Simulation summary

La3NS3 (Pnma, No. 62) was studied in r²SCAN, where its rms displacement at 298 K (S, a) equals 0.103 Å, its rms displacement at 298 K (S, b) equals 0.095 Å and its rms displacement at 298 K (S, c) equals 0.101 Å.
Bi2Sb2S3 (R-3m, No. 166) was studied in r2SCAN+rVV10, where its rms displacement at 298 K (Bi, c) equals 0.123 Å, its rms displacement at 298 K (Bi, perpendicular to c) equals 0.106 Å, its rms displacement at 298 K (Sb, c) equals 0.149 Å, its rms displacement at 298 K (Sb, perpendicular to c) equals 0.109 Å, its rms displacement at 298 K (S, c) equals 0.117 Å and its rms displacement at 298 K (S, perpendicular to c) equals 0.114 Å.
Within r²SCAN, lutetium scandium oxide (P6_3cm, No. 185) is found to have a rms displacement at 298 K (Lu, c) of 0.069 Å, a rms displacement at 298 K (Lu, perpendicular to c) of 0.061 Å, a rms displacement at 298 K (Sc, c) of 0.061 Å, a rms displacement at 298 K (Sc, perpendicular to c) of 0.063 Å, a rms displacement at 298 K (O, c) of 0.073 Å and a rms displacement at 298 K (O, perpendicular to c) of 0.074 Å.
NaTl3Cu4Te2O12 (C2/m, No. 12) was studied in r²SCAN, where its rms displacement at 298 K (O, a) equals 0.115 Å, its rms displacement at 298 K (O, b) equals 0.104 Å and its rms displacement at 298 K (O, c) equals 0.087 Å.
Within r²SCAN, C14 TaMn2 is found to have a rms displacement at 298 K (Ta, c) of 0.056 Å, a rms displacement at 298 K (Ta, perpendicular to c) of 0.060 Å, a rms displacement at 298 K (Mn, c) of 0.068 Å and a rms displacement at 298 K (Mn, perpendicular to c) of 0.061 Å.
Within r2SCAN+rVV10, ZnBeTe2 (Cm) is found to have a rms displacement at 298 K (Te, a) of 0.094 Å, a rms displacement at 298 K (Te, b) of 0.098 Å and a rms displacement at 298 K (Te, c) of 0.097 Å.
Ca4FeO5 (C2/m, No. 12) was studied in r2SCAN+U, where its rms displacement at 298 K (Ca, a) equals 0.069 Å, its rms displacement at 298 K (Ca, b) equals 0.071 Å, its rms displacement at 298 K (Ca, c) equals 0.069 Å, its rms displacement at 298 K (Fe, a) equals 0.077 Å, its rms displacement at 298 K (Fe, b) equals 0.092 Å and its rms displacement at 298 K (Fe, c) equals 0.076 Å.
Cu2Cr3HfS8 (Pmna) was studied in r²SCAN, where its rms displacement at 298 K (Hf, a) equals 0.090 Å, its rms displacement at 298 K (Hf, b) equals 0.087 Å, its rms displacement at 298 K (Hf, c) equals 0.092 Å, its rms displacement at 298 K (S, a) equals 0.080 Å, its rms displacement at 298 K (S, b) equals 0.081 Å and its rms displacement at 298 K (S, c) equals 0.081 Å.
Sc2TeSe2 (Immm, No. 71) was studied in r2SCAN+rVV10, where its rms displacement at 298 K (Se, a) equals 0.095 Å, its rms displacement at 298 K (Se, b) equals 0.076 Å and its rms displacement at 298 K (Se, c) equals 0.104 Å.
NiPdSi2 (P2_1/m, No. 11) was studied in r²SCAN, where its rms displacement at 298 K (Si, a) equals 0.075 Å, its rms displacement at 298 K (Si, b) equals 0.074 Å and its rms displacement at 298 K (Si, c) equals 0.075 Å.
lead chloroiodide (Pnma, No. 62) was studied in r2SCAN+rVV10, where its rms displacement at 298 K (Cl, a) equals 0.126 Å, its rms displacement at 298 K (Cl, b) equals 0.129 Å and its rms displacement at 298 K (Cl, c) equals 0.131 Å.
CaCoSi4O10 (Ccce, No. 68) was studied in r2SCAN+U, where its rms displacement at 298 K (Si, a) equals 0.076 Å, its rms displacement at 298 K (Si, b) equals 0.075 Å, its rms displacement at 298 K (Si, c) equals 0.088 Å, its rms displacement at 298 K (O, a) equals 0.123 Å, its rms displacement at 298 K (O, b) equals 0.121 Å and its rms displacement at 298 K (O, c) equals 0.134 Å.
Within r²SCAN, YPtAs (P6_3/mmc, No. 194) is found to have a rms displacement at 298 K (Y, c) of 0.080 Å, a rms displacement at 298 K (Y, perpendicular to c) of 0.091 Å, a rms displacement at 298 K (Pt, c) of 0.112 Å, a rms displacement at 298 K (Pt, perpendicular to c) of 0.079 Å, a rms displacement at 298 K (As, c) of 0.098 Å and a rms displacement at 298 K (As, perpendicular to c) of 0.074 Å.
Within r²SCAN, Rb4MgF6 (R-3c, No. 167) is found to have a rms displacement at 298 K (Rb, c) of 0.134 Å, a rms displacement at 298 K (Rb, perpendicular to c) of 0.140 Å, a rms displacement at 298 K (Mg, c) of 0.096 Å, a rms displacement at 298 K (Mg, perpendicular to c) of 0.105 Å, a rms displacement at 298 K (F, c) of 0.123 Å and a rms displacement at 298 K (F, perpendicular to c) of 0.129 Å.
Within r²SCAN, NaNO2 (Imm2) is found to have a rms displacement at 298 K (Na, a) of 0.158 Å, a rms displacement at 298 K (Na, b) of 0.134 Å, a rms displacement at 298 K (Na, c) of 0.138 Å, a rms displacement at 298 K (N, a) of 0.172 Å, a rms displacement at 298 K (N, b) of 0.128 Å and a rms displacement at 298 K (N, c) of 0.126 Å.
Within r2SCAN+rVV10, ordered InSb0.5As0.5 (I-42d, No. 122) is found to have a rms displacement at 298 K (In, c) of 0.120 Å, a rms displacement at 298 K (In, perpendicular to c) of 0.120 Å, a rms displacement at 298 K (Sb, c) of 0.113 Å, a rms displacement at 298 K (Sb, perpendicular to c) of 0.110 Å, a rms displacement at 298 K (As, c) of 0.106 Å and a rms displacement at 298 K (As, perpendicular to c) of 0.109 Å.
holmium oxysulfate (C2/c, No. 15) was studied in r²SCAN, where its rms displacement at 298 K (O, a) equals 0.093 Å, its rms displacement at 298 K (O, b) equals 0.085 Å and its rms displacement at 298 K (O, c) equals 0.084 Å.
Zn(H2PO4)2·2H2O (P2_1/c, No. 14) was studied in r2SCAN+rVV10, where its rms displacement at 298 K (P, a) equals 0.095 Å, its rms displacement at 298 K (P, b) equals 0.091 Å, its rms displacement at 298 K (P, c) equals 0.081 Å, its rms displacement at 298 K (O, a) equals 0.121 Å, its rms displacement at 298 K (O, b) equals 0.122 Å and its rms displacement at 298 K (O, c) equals 0.111 Å.
Within r2SCAN+rVV10, Ba2ZnHfS5 (Cmc21) is found to have a rms displacement at 298 K (Ba, a) of 0.087 Å, a rms displacement at 298 K (Ba, b) of 0.107 Å, a rms displacement at 298 K (Ba, c) of 0.112 Å, a rms displacement at 298 K (Zn, a) of 0.105 Å, a rms displacement at 298 K (Zn, b) of 0.137 Å and a rms displacement at 298 K (Zn, c) of 0.119 Å.
Within r²SCAN, perovskite gadolinium scandium oxide is found to have a rms displacement at 298 K (O, a) of 0.078 Å, a rms displacement at 298 K (O, b) of 0.087 Å and a rms displacement at 298 K (O, c) of 0.079 Å.
ZnP2S6 (C2/c) was studied in r²SCAN, where its rms displacement at 298 K (S, a) equals 0.112 Å, its rms displacement at 298 K (S, b) equals 0.122 Å and its rms displacement at 298 K (S, c) equals 0.120 Å.
Ba2YAg5S6 (C2/m) was studied in r²SCAN, where its rms displacement at 298 K (Y, a) equals 0.093 Å, its rms displacement at 298 K (Y, b) equals 0.090 Å, its rms displacement at 298 K (Y, c) equals 0.095 Å, its rms displacement at 298 K (S, a) equals 0.105 Å, its rms displacement at 298 K (S, b) equals 0.105 Å and its rms displacement at 298 K (S, c) equals 0.104 Å.
Within r²SCAN, GdPd2Si2 (I4/mmm, No. 139) is found to have a rms displacement at 298 K (Gd, c) of 0.076 Å, a rms displacement at 298 K (Gd, perpendicular to c) of 0.076 Å, a rms displacement at 298 K (Pd, c) of 0.081 Å, a rms displacement at 298 K (Pd, perpendicular to c) of 0.079 Å, a rms displacement at 298 K (Si, c) of 0.075 Å and a rms displacement at 298 K (Si, perpendicular to c) of 0.078 Å.
La2TeF4 (R-3m) was studied in r²SCAN, where its rms displacement at 298 K (La, c) equals 0.081 Å, its rms displacement at 298 K (La, perpendicular to c) equals 0.076 Å, its rms displacement at 298 K (Te, c) equals 0.078 Å, its rms displacement at 298 K (Te, perpendicular to c) equals 0.094 Å, its rms displacement at 298 K (F, c) equals 0.115 Å and its rms displacement at 298 K (F, perpendicular to c) equals 0.101 Å.